Simulation summary

Compound & Symmetry & Theory & Remark & Energy of mixing from Cr2CoGe and Mn2CoGe in the F-43m structure [meV/atom] \\
\hline
Mn7CrCo4Ge4 & #215 & LDA (VWN) & doubtful: it includes the strain energy of another functional's geometry & -11.40 \\